With revTPSS, we obtain for Al4BAs5 in R3m (remark: doubtful: it includes the strain energy of another functional's geometry) a ΔE_f of -0.23 eV atom⁻¹.